Calculated properties

At the DFT (r2SCAN) level, PbCd3S4 (I-42m) shows an average high-frequency dielectric constant of 5.741 and a static refractive index n(0) averaged over directions of 2.396.